Relaxed structures from a DFT study of interstitial O near the interface of amorphous Al2O3 on amorphous In3GaZn2O8

They can include metastable forms and reference structures, such as a clean host or a free molecule. Learned potentials proposed many of the starting structures, and made any amorphous part.

A periodic cell (Al52Ga10In30O159Zn20, charge +1, net moment 1 μB), relaxed in r2SCAN:
271
Lattice="11 0 0 0 11 0 0 0 26.1985" pbc="T T T"
O 7.547 9.476 0.249
O 0.34 10.068 0.217
In 8.242 3.522 0.409
In 2.557 3.746 0.639
O 5.548 7.158 0.622
Zn 6.949 0.237 0.824
Zn 3.609 0.337 0.783
O 9.228 5.185 1.019
Ga 5.732 5.27 1.05
In 3.475 7.451 1.105
In 9.403 9.117 1.08
O 5.985 3.196 1.156
O 1.327 7.734 1.17
O 3.854 5.218 1.415
In 0.088 6.041 1.42
Zn 0.049 2.443 1.626
O 9.185 2.241 1.72
O 3.275 9.669 1.735
O 3.291 2.043 1.911
Zn 1.342 9.719 1.962
O 1.044 3.989 2.28
O 5.839 0.109 2.433
O 9.431 7.503 2.412
O 0.859 0.805 2.555
O 8.839 10.533 2.565
Zn 8.449 5.742 2.714
In 5.329 2.123 2.787
O 6.521 5.632 2.762
O 3.941 7.256 3.174
Zn 4.103 5.181 3.413
Ga 10.319 0.117 3.481
Ga 2.329 1.561 3.466
Zn 8.861 2.737 3.537
O 0.551 6.524 3.626
O 0.224 9.454 3.622
In 4.279 9.46 3.562
O 7.158 1.968 3.94
O 9.425 4.513 4.02
Ga 10.172 7.749 4.12
In 7.249 10.699 4.138
O 4.699 3.526 4.193
O 6.136 8.923 4.228
O 3.515 0.367 4.261
In 0.626 4.448 4.317
Zn 2.3 7.13 4.274
O 10.042 1.505 4.611
In 6.379 6.881 4.569
O 2.638 5.3 4.826
O 1.755 2.59 4.89
O 8.514 7.126 5.011
O 2.931 8.725 5.209
Zn 1.165 9.503 5.35
In 6.295 2.885 5.613
O 8.8 10.163 5.579
O 6.821 4.996 5.697
O 10.815 8.12 5.901
Zn 4.275 0.491 6.021
O 6.299 0.491 5.963
In 8.932 5.006 6.056
In 3.106 3.908 6.198
O 0.086 4.838 6.321
O 5.141 6.936 6.293
In 9.135 1.045 6.458
Zn 1.148 1.596 6.5
O 4.476 2.376 6.57
O 8.12 2.952 6.742
In 8.828 8.409 6.828
O 1.207 10.664 6.842
Zn 0.352 6.576 7.05
In 3.852 8.27 7.105
Zn 5.835 5.476 7.334
O 10.604 1.902 7.558
O 4.257 10.319 7.62
O 2.09 2.849 7.748
O 9.327 6.44 7.66
O 1.748 7.775 7.839
O 7.119 8.738 7.995
In 6.399 10.745 7.962
O 4.15 4.7 8.086
Ga 0.888 9.478 8.174
O 8.318 0.548 8.359
In 4.002 2.497 8.626
In 7.762 2.763 8.84
O 10.124 9.197 8.759
O 5.932 1.671 8.881
O 6.803 4.788 8.933
In 0.358 3.006 9.092
Zn 8.606 5.588 9.247
O 4.292 8.04 9.234
O 9.439 3.847 9.706
Zn 2.246 7.524 9.765
O 1.752 9.64 9.822
In 6.481 8.162 9.9
In 3.888 10.109 9.859
O 3.126 1.086 9.971
In 9.261 0.067 10.116
In 4.791 5.139 10.072
O 6.001 10.216 10.219
Ga 10.064 8.07 10.282
O 10.817 1.365 10.427
O 8.429 7.202 10.397
O 1.803 3.737 10.451
O 0.431 6.902 10.482
O 4.603 3.145 10.631
Zn 1.384 0.344 10.712
Zn 5.969 1.528 10.888
O 7.946 1.647 10.855
O 3.067 6.308 11.039
O 5.934 6.505 11.123
Ga 2.977 2.558 11.358
O 9.835 9.518 11.489
In 1.239 5.375 11.71
In 9.218 2.916 11.855
O 3.68 9.504 11.988
Zn 7.807 6.372 12.132
O 2.085 1.268 12.333
In 4.409 7.418 12.328
O 10.84 3.982 12.411
O 4.235 4.866 12.537
O 7.922 4.507 12.581
O 5.3 1.184 12.665
O 6.171 8.514 12.725
Zn 5.494 10.297 12.741
O 3.203 4.012 12.848
O 10.031 1.411 13.322
Ga 9.911 8.94 13.266
O 8.672 7.562 13.457
Ga 0.833 1.419 13.633
O 0.628 8.365 13.657
In 2.459 9.482 13.668
O 0.989 5.639 13.908
O 3.346 7.541 14.045
Al 10.989 4.216 14.136
Ga 5.941 1.922 14.207
O 5.699 3.778 14.273
Al 7.532 4.173 14.275
O 7.735 2.368 14.44
In 7.131 8.52 14.581
O 1.314 10.948 14.614
O 1.047 2.915 14.693
Zn 3.924 4.34 14.674
O 6.38 10.503 14.662
O 9.426 9.896 14.801
Al 0.804 7.069 14.867
O 9.465 4.5 14.971
In 9.149 1.034 15.224
O 7.273 5.667 15.34
O 3.085 9.403 15.739
O 10.239 7.226 15.772
Al 8.979 5.961 15.909
Al 3.636 7.647 15.883
O 5.266 1.552 15.963
O 4.06 5.793 15.98
O 5.639 7.69 15.951
O 1.906 6.873 16.203
Al 6.166 0.046 16.315
O 3.056 3.532 16.318
Al 9.805 8.922 16.279
Al 1.84 10.527 16.312
Al 5.795 5.874 16.423
Al 1.235 2.642 16.484
O 10.416 2.085 16.635
O 8.116 8.43 16.608
Al 2.352 5.212 16.747
O 7.851 0.371 16.814
O 2.068 1.159 16.899
Al 4.588 2.841 17.013
O 0.671 4.317 17.002
O 0.294 9.708 16.95
O 5.757 4.179 17.236
Al 9.798 3.58 17.397
O 5.513 9.833 17.405
O 8.903 5.156 17.489
Al 6.575 8.281 17.499
O 8.063 2.874 17.82
O 3.837 7.759 17.873
O 6.641 6.419 17.974
Al 7.295 4.452 18.114
O 2.594 10.265 18.225
Al 7.921 1.225 18.363
Al 4.094 9.41 18.359
O 4.204 2.033 18.496
O 2.539 5.316 18.488
Al 0.829 9.629 18.698
Al 2.533 1.141 18.75
O 1.435 2.597 18.836
Al 2.711 6.979 18.988
Al 1.116 4.382 19.148
O 6.466 0.618 19.175
O 10.204 3.507 19.187
O 1.326 8.011 19.185
O 6.842 8.565 19.254
O 10.153 9.11 19.305
O 9.336 0.898 19.378
O 0.034 5.766 19.459
O 0.799 0.231 19.569
Al 10.888 1.869 19.566
Al 7.215 6.83 19.706
O 7.513 4.751 19.868
Al 10.659 7.453 19.933
Al 5.071 1.556 20.004
Al 9.433 5.052 19.984
O 8.922 6.823 20.055
O 4.529 9.376 20.148
Al 6.374 10.011 20.305
Al 9.469 10.371 20.287
O 3.339 0.893 20.435
O 3.428 6.8 20.58
O 1.827 4.337 20.936
O 5.926 6.408 20.87
O 5.914 2.852 20.982
O 7.961 10.244 21.091
O 0.428 1.924 21.299
Al 6.128 4.654 21.328
Al 4.825 7.783 21.32
O 5.561 0.381 21.404
Al 0.949 0.21 21.489
Al 3.779 10.483 21.509
O 0.143 7.437 21.645
O 2.058 9.833 21.555
O 9.838 4.642 21.655
Al 2.939 5.519 21.68
O 10.403 10.428 21.758
O 6.167 8.801 21.975
Al 1.361 3.111 22.12
O 4.357 4.586 22.217
Al 6.502 1.692 22.32
Al 1.686 8.174 22.41
Al 0.106 5.771 22.556
O 3.618 8.311 22.593
O 8.163 2.294 22.702
Al 7.544 9.59 22.677
O 7.173 4.865 22.833
O 1.885 6.328 22.838
O 2.754 2.423 23.018
Al 8.803 4.091 22.988
O 3.968 10.924 23.315
O 1.007 0.433 23.448
O 0.636 4.067 23.36
Al 4.134 3.408 23.524
O 8.963 8.908 23.492
Al 10.432 10.01 23.453
O 7.016 0.093 23.587
O 5.576 2.393 23.699
O 9.807 5.892 23.795
Al 2.64 0.872 23.901
O 0.726 8.819 23.877
O 4.98 6.445 24.067
Al 6.525 5.765 24.238
Al 4.116 7.912 24.222
Al 8.526 1.503 24.278
Al 9.221 7.383 24.437
Al 5.397 10.803 24.369
O 9.82 0.329 24.59
O 9.324 3.361 24.615
O 5.358 9.098 24.831
O 7.524 7.115 24.854
Al 0.046 3.866 24.984
O 3.992 3.392 25.305
Al 0.518 0.615 25.38
O 2.788 8.042 25.355
O 2.334 0.624 25.576
Al 5.67 2.586 25.601
O 6.566 4.605 25.577
Al 0.997 8.408 25.636
O 7.444 1.784 25.669
O 5.172 0.766 25.846
O 10.242 7.765 25.819
Al 6.521 8.211 25.838
O 0.451 2.345 25.871
O 1 4.969 25.982

A periodic cell (Al52Ga10In30O159Zn20, charge +1, net moment 1 μB), relaxed in r2SCAN:
271
Lattice="11 0 0 0 11 0 0 0 26.1985" pbc="T T T"
O 0.378 10.119 0.194
In 8.31 3.488 0.312
O 7.541 9.439 0.255
In 2.537 3.744 0.592
O 5.584 7.098 0.612
Zn 6.914 0.197 0.83
Zn 3.579 0.362 0.765
O 9.27 5.169 0.978
Ga 5.743 5.208 1.05
In 3.507 7.434 1.094
In 9.409 9.145 1.108
O 5.968 3.162 1.158
O 1.361 7.762 1.186
O 3.86 5.194 1.411
In 0.118 6.057 1.419
Zn 0.047 2.482 1.571
O 9.184 2.247 1.706
O 3.293 9.69 1.718
O 3.304 2.059 1.899
Zn 1.354 9.745 1.941
O 1.046 4.005 2.272
O 9.429 7.496 2.416
O 5.853 0.101 2.459
O 0.862 0.826 2.539
O 8.846 10.556 2.571
Zn 8.467 5.716 2.661
In 5.324 2.12 2.81
O 6.541 5.599 2.762
O 3.992 7.26 3.155
Ga 2.341 1.562 3.435
Zn 4.11 5.177 3.395
Ga 10.333 0.146 3.481
Zn 8.87 2.76 3.512
In 4.324 9.493 3.527
O 0.575 6.534 3.623
O 0.225 9.47 3.6
O 7.165 1.989 3.935
O 9.445 4.532 4.011
Ga 10.185 7.749 4.11
O 3.587 0.422 4.249
O 4.699 3.532 4.238
Zn 2.338 7.136 4.238
O 6.161 8.944 4.248
In 7.281 10.714 4.151
In 0.644 4.454 4.317
In 6.404 6.89 4.539
O 10.039 1.532 4.611
O 2.651 5.309 4.821
O 1.776 2.589 4.854
O 8.53 7.145 5.021
O 2.975 8.739 5.157
Zn 1.194 9.487 5.307
In 6.36 2.889 5.638
O 8.854 10.179 5.568
O 6.852 4.995 5.691
O 10.85 8.123 5.885
Zn 4.336 0.535 6.019
O 6.397 0.544 6.003
In 8.956 5.052 6.042
In 3.204 3.851 6.099
O 0.095 4.83 6.339
O 5.183 6.948 6.271
Zn 1.211 1.543 6.439
In 9.132 1.054 6.465
O 4.571 2.383 6.649
O 8.194 2.986 6.777
In 8.871 8.439 6.818
O 1.355 10.631 6.794
Zn 0.403 6.586 7.039
In 3.889 8.297 7.05
Zn 5.858 5.481 7.309
O 10.693 1.709 7.573
O 2.134 2.845 7.641
O 9.369 6.485 7.647
O 4.33 10.344 7.59
O 1.792 7.801 7.824
O 7.166 8.829 7.963
In 6.424 10.842 8.025
O 4.192 4.722 8.1
Ga 0.926 9.51 8.152
O 8.344 0.604 8.421
In 3.972 2.595 8.712
O 10.174 9.243 8.776
In 7.805 2.812 8.869
In 0.392 3.03 8.934
O 6.866 4.856 8.932
O 5.942 1.771 8.981
Zn 8.68 5.647 9.243
O 4.346 8.071 9.171
O 9.54 3.911 9.655
Zn 2.358 7.564 9.745
In 6.562 8.165 9.812
O 1.772 9.738 9.791
In 3.891 10.151 9.774
O 3.241 1.129 10.017
In 4.885 5.232 10.039
In 9.311 0.128 10.181
O 1.841 3.668 10.276
Ga 10.179 8.116 10.302
O 6.005 10.171 10.264
O 8.537 7.249 10.402
O 10.829 1.487 10.467
O 0.573 6.963 10.492
Zn 1.462 0.499 10.662
O 4.615 3.317 10.794
O 8.012 1.773 10.894
Zn 6.031 1.887 10.986
O 3.244 6.325 11.007
O 6.055 6.586 11.112
In 1.413 5.296 11.52
O 9.934 9.54 11.547
Ga 2.975 2.761 11.586
In 9.456 3.017 11.776
O 3.634 9.453 11.936
Zn 7.889 6.39 12.132
O 2.089 1.301 12.343
In 4.521 7.477 12.294
Zn 5.488 10.353 12.32
O 10.866 4.351 12.529
O 8.047 4.508 12.517
O 5.337 1.211 12.645
O 2.664 4.123 12.799
O 6.16 8.661 12.791
O 10.016 1.501 13.326
Ga 9.934 8.901 13.32
O 5.313 5.188 13.477
O 8.629 7.595 13.5
In 2.409 9.345 13.609
Ga 0.844 1.371 13.656
O 0.599 8.16 13.759
O 5.804 4.039 13.92
O 3.357 7.364 13.997
Zn 3.312 5.246 14.127
Al 7.747 4.21 14.229
Ga 6.054 1.52 14.27
Al 0.103 4.214 14.255
O 7.632 2.441 14.535
O 1.247 10.816 14.539
In 7.117 8.655 14.605
O 0.898 2.771 14.817
O 1.231 5.446 14.785
O 9.406 9.915 14.816
O 6.45 10.692 14.771
O 9.49 4.531 14.956
Al 0.752 7.09 15.181
In 9.158 1.099 15.259
O 7.281 5.603 15.366
O 3.104 9.382 15.633
O 3.974 5.778 15.934
O 10.145 7.246 15.932
Al 3.653 7.658 15.943
O 5.61 7.673 15.909
O 5.245 1.604 15.979
Al 8.95 5.921 15.98
Al 9.713 8.976 16.346
Al 1.821 10.465 16.251
O 2.881 3.514 16.41
Al 5.733 5.836 16.36
Al 6.169 0.125 16.482
O 1.934 7.09 16.454
Al 1.214 2.617 16.61
Al 2.221 5.203 16.632
O 8.011 8.528 16.618
O 10.342 2.03 16.773
O 7.884 0.394 16.879
O 2.022 1.076 16.872
O 0.272 9.685 16.935
Al 4.442 2.896 16.955
O 5.697 4.172 17.175
O 0.517 4.28 17.15
O 5.465 9.83 17.406
Al 9.761 3.549 17.515
O 8.858 5.119 17.54
Al 6.484 8.246 17.499
O 8.001 2.871 17.904
O 6.601 6.394 17.945
O 3.933 7.756 17.904
Al 7.219 4.447 18.106
O 2.577 10.202 18.198
Al 7.929 1.225 18.432
O 4.174 1.997 18.443
O 2.478 5.308 18.409
Al 4.089 9.403 18.412
Al 2.511 1.087 18.71
Al 0.815 9.595 18.68
O 1.389 2.538 18.785
Al 2.686 6.958 18.893
Al 1.083 4.368 19.089
O 6.442 0.576 19.169
O 1.309 7.991 19.202
O 10.149 3.466 19.3
O 6.793 8.536 19.251
O 10.126 9.08 19.28
O 9.319 0.869 19.451
O 0.002 5.731 19.522
O 0.789 0.184 19.572
Al 10.875 1.829 19.582
Al 7.187 6.805 19.692
Al 5.036 1.53 19.949
O 7.458 4.754 19.871
Al 10.645 7.429 19.946
Al 9.395 5.039 20.038
O 8.891 6.815 20.065
O 4.518 9.368 20.177
Al 6.366 9.969 20.333
Al 9.465 10.321 20.307
O 3.339 0.851 20.398
O 3.422 6.78 20.503
O 5.879 2.837 20.927
O 1.849 4.275 20.863
O 5.907 6.399 20.873
O 7.957 10.181 21.111
O 0.441 1.886 21.302
Al 6.086 4.648 21.3
Al 4.794 7.758 21.292
O 5.55 0.364 21.411
Al 0.941 0.173 21.493
Al 3.771 10.471 21.518
Al 2.933 5.487 21.585
O 2.064 9.813 21.573
O 9.741 4.68 21.747
O 0.116 7.431 21.663
O 10.406 10.379 21.771
O 6.148 8.767 21.975
Al 1.395 3.084 22.084
O 4.345 4.567 22.177
Al 6.42 1.707 22.258
Al 1.69 8.14 22.403
Al 0.134 5.756 22.566
O 3.619 8.259 22.589
O 8.115 2.138 22.683
Al 7.556 9.484 22.683
O 7.14 4.77 22.811
O 1.915 6.302 22.761
Al 8.698 3.866 22.913
O 2.785 2.385 22.974
O 0.691 4.059 23.305
O 3.956 10.886 23.334
O 1.001 0.409 23.462
Al 4.128 3.407 23.507
O 8.992 8.84 23.498
Al 10.459 9.962 23.468
O 7.03 10.966 23.648
O 5.569 2.37 23.678
Al 2.637 0.869 23.899
O 0.754 8.784 23.887
O 10.138 5.933 24.016
O 5.008 6.381 24.073
Al 8.351 1.215 24.233
Al 6.554 5.699 24.232
Al 4.126 7.839 24.21
Al 5.378 10.725 24.386
Al 9.299 7.353 24.496
O 9.795 0.275 24.578
O 9.28 3.476 24.552
O 7.58 7.042 24.837
O 5.372 9.021 24.825
Al 10.97 4.097 24.899
O 4 3.386 25.284
Al 0.484 0.701 25.356
O 2.812 8.016 25.354
O 2.311 0.755 25.583
Al 5.668 2.572 25.599
O 6.576 4.537 25.567
O 7.434 1.736 25.656
Al 1.023 8.429 25.652
O 5.165 0.73 25.835
O 0.365 2.451 25.807
Al 6.556 8.145 25.824
O 10.255 7.829 25.888
O 1.052 5.03 25.972

A periodic cell (Al52Ga10In30O159Zn20, charge +1, net moment 1 μB), relaxed in r2SCAN:
271
Lattice="11 0 0 0 11 0 0 0 26.1985" pbc="T T T"
O 7.512 9.463 0.25
O 0.352 10.144 0.194
In 8.3 3.518 0.286
In 2.518 3.761 0.585
O 5.568 7.12 0.602
Zn 6.872 0.208 0.841
Zn 3.548 0.4 0.758
Ga 5.723 5.232 1.039
O 9.247 5.205 0.96
In 3.492 7.459 1.071
In 9.377 9.168 1.098
O 5.95 3.186 1.156
O 1.343 7.789 1.184
O 3.84 5.213 1.406
In 0.091 6.09 1.394
Zn 0.015 2.518 1.568
O 9.15 2.294 1.716
O 3.26 9.72 1.701
O 3.28 2.075 1.929
Zn 1.323 9.775 1.942
O 1.023 4.039 2.265
O 9.374 7.543 2.431
O 5.805 0.138 2.481
O 0.831 0.862 2.533
Zn 8.445 5.745 2.639
O 8.797 10.586 2.566
In 5.308 2.166 2.818
O 6.518 5.619 2.756
O 3.957 7.288 3.139
Ga 10.29 0.195 3.446
Zn 4.08 5.201 3.391
Ga 2.306 1.578 3.466
Zn 8.796 2.795 3.518
In 4.294 9.528 3.501
O 0.505 6.559 3.61
O 0.18 9.514 3.616
O 7.12 1.993 4.002
O 9.395 4.562 4.001
Zn 2.264 7.161 4.144
Ga 10.143 7.794 4.125
O 4.668 3.563 4.25
O 6.133 8.943 4.193
In 7.237 10.726 4.178
O 3.471 0.378 4.305
In 0.605 4.471 4.3
In 6.404 6.91 4.526
O 10.005 1.572 4.59
O 2.621 5.359 4.813
O 1.738 2.616 4.884
O 8.514 7.194 5.063
O 2.885 8.742 5.108
Zn 1.14 9.578 5.322
O 8.795 10.224 5.613
In 6.266 2.896 5.687
O 6.803 5.03 5.681
O 10.842 8.175 5.919
O 6.234 0.462 6.004
In 8.915 5.07 6.038
Zn 4.232 0.465 6.092
In 3.145 3.914 6.13
O 0.053 4.869 6.299
O 5.294 7.087 6.354
In 9.154 1.131 6.457
Zn 1.223 1.613 6.53
O 4.444 2.347 6.627
O 8.126 3.024 6.771
In 3.778 8.241 6.933
In 8.852 8.476 6.871
O 1.415 10.661 6.858
Zn 0.357 6.606 7.014
Zn 5.9 5.556 7.339
O 10.682 1.783 7.614
O 2.08 2.958 7.714
O 9.36 6.502 7.671
O 4.304 10.121 7.701
O 1.852 7.765 7.883
O 4.163 4.803 7.987
In 6.419 10.813 8.018
O 7.343 8.904 8.243
Ga 1.003 9.527 8.208
O 8.323 0.657 8.346
In 3.949 2.645 8.707
O 10.25 9.229 8.809
O 5.92 1.813 8.875
In 7.759 2.843 8.889
O 6.796 4.931 8.98
In 0.365 3.062 9.077
Zn 8.643 5.635 9.236
O 9.457 3.892 9.684
Zn 2.052 7.469 9.845
O 3.212 1.083 9.893
O 4.877 7.698 9.881
O 1.857 9.601 9.87
In 3.948 10.134 9.891
In 9.331 0.112 10.043
In 4.75 5.376 9.962
In 6.798 8.443 10.234
O 6.006 10.436 10.229
Ga 10.112 8.106 10.345
O 10.863 1.395 10.446
O 1.8 3.782 10.392
O 8.496 7.163 10.512
O 0.374 6.853 10.631
Zn 1.525 0.509 10.689
O 4.58 3.361 10.671
O 7.977 1.665 10.842
Zn 5.954 1.607 10.872
O 3.048 6.327 11.023
O 9.769 9.559 11.496
Ga 3.001 2.862 11.582
O 6.229 5.766 11.616
In 9.335 2.769 11.907
In 1.341 5.287 11.887
O 3.708 9.686 12.029
In 4.333 7.619 12.117
O 2.161 1.37 12.328
Zn 8.33 6.198 12.254
O 6.268 8.561 12.401
O 10.931 3.827 12.513
O 5.372 1.27 12.671
O 8.226 4.412 12.764
O 5.691 5.973 12.829
Zn 5.534 10.375 12.761
O 2.885 4.157 12.886
O 10.086 1.289 13.343
Ga 9.934 9.067 13.303
O 8.742 7.622 13.476
Ga 0.906 1.488 13.639
O 0.621 8.417 13.705
In 2.461 9.506 13.687
O 0.722 5.709 13.946
O 3.423 7.587 13.948
Ga 5.942 2.031 14.209
Al 10.941 4.187 14.238
Zn 4.038 4.66 14.206
O 5.781 3.862 14.308
Al 7.628 4.144 14.403
O 7.759 2.334 14.518
In 7.063 8.354 14.48
O 6.306 10.302 14.617
O 1.346 10.979 14.603
O 0.942 2.878 14.828
Al 0.726 7.111 14.921
O 9.419 9.923 14.854
In 9.228 1.041 15.282
O 9.48 4.415 15.253
O 7.334 5.681 15.399
O 3.066 9.366 15.739
Al 3.645 7.617 15.815
O 5.263 1.509 15.899
O 4.075 5.741 15.851
O 10.228 7.244 15.885
O 5.622 7.642 15.899
Al 8.973 5.999 16.089
O 1.943 6.837 16.131
Al 6.152 10.985 16.232
Al 9.749 8.94 16.323
Al 1.826 10.505 16.298
O 3.004 3.494 16.356
Al 5.78 5.812 16.398
Al 1.27 2.632 16.598
O 8.079 8.361 16.585
Al 2.406 5.164 16.673
O 7.82 0.328 16.78
O 10.421 2.019 16.777
O 2.089 1.109 16.898
Al 4.539 2.817 16.94
O 0.278 9.707 16.942
O 0.637 4.327 17.061
O 5.732 4.144 17.225
Al 9.784 3.598 17.354
O 5.5 9.807 17.367
Al 6.539 8.249 17.471
O 8.878 5.174 17.648
O 8.037 2.857 17.786
O 3.848 7.73 17.829
O 6.584 6.397 17.968
Al 7.251 4.407 18.142
O 2.584 10.22 18.231
Al 7.899 1.198 18.323
Al 4.09 9.382 18.329
O 4.211 1.978 18.439
O 2.541 5.316 18.427
Al 2.537 1.105 18.72
Al 0.821 9.608 18.682
O 1.426 2.573 18.764
Al 2.703 6.965 18.935
Al 1.097 4.383 19.063
O 6.465 0.586 19.181
O 10.181 3.494 19.187
O 1.308 7.985 19.157
O 6.826 8.552 19.228
O 10.135 9.093 19.285
O 9.303 0.873 19.36
O 0.779 0.213 19.542
Al 10.864 1.851 19.492
O 0.031 5.75 19.498
Al 7.193 6.821 19.685
O 7.465 4.716 19.889
Al 10.642 7.439 19.927
Al 5.051 1.522 19.951
Al 9.413 5.038 19.962
O 8.898 6.81 20.045
O 4.523 9.362 20.129
Al 6.37 9.989 20.291
Al 9.452 10.355 20.273
O 3.333 0.872 20.409
O 3.43 6.794 20.527
O 5.864 2.836 20.939
O 1.85 4.305 20.859
O 5.915 6.404 20.861
O 7.952 10.206 21.094
O 0.418 1.92 21.245
Al 6.092 4.649 21.293
Al 4.808 7.774 21.284
Al 0.927 0.209 21.445
O 5.539 0.354 21.406
O 2.039 9.833 21.548
Al 3.762 10.462 21.497
Al 2.935 5.5 21.605
O 0.119 7.448 21.641
O 9.75 4.681 21.696
O 10.391 10.42 21.742
O 6.155 8.772 21.965
Al 1.372 3.1 22.055
O 4.347 4.58 22.189
Al 6.413 1.7 22.256
Al 1.677 8.166 22.391
Al 0.127 5.771 22.533
O 3.616 8.308 22.568
O 8.106 2.156 22.676
Al 7.551 9.511 22.662
O 7.14 4.787 22.806
O 1.91 6.331 22.766
Al 8.702 3.886 22.878
O 2.76 2.402 22.961
O 0.68 4.077 23.287
O 3.935 10.903 23.325
O 0.972 0.436 23.442
Al 10.455 10.007 23.44
Al 4.115 3.403 23.497
O 8.988 8.875 23.486
O 7.014 10.992 23.636
O 5.553 2.365 23.679
Al 2.61 0.882 23.876
O 0.737 8.815 23.876
O 10.124 5.96 23.981
O 5.007 6.426 24.058
Al 8.335 1.239 24.226
Al 6.545 5.723 24.215
Al 4.111 7.876 24.192
Al 5.359 10.756 24.376
O 9.271 3.506 24.532
Al 9.293 7.382 24.473
O 9.779 0.301 24.572
O 7.573 7.067 24.825
O 5.351 9.053 24.821
Al 10.96 4.12 24.878
Al 0.461 0.727 25.347
O 3.984 3.397 25.279
O 2.792 8.04 25.34
O 2.288 0.778 25.565
Al 5.654 2.586 25.595
O 6.555 4.564 25.56
Al 1.004 8.459 25.642
O 7.419 1.76 25.653
O 5.15 0.748 25.842
O 0.343 2.477 25.808
Al 6.537 8.165 25.804
O 10.239 7.843 25.883
O 1.035 5.052 25.961
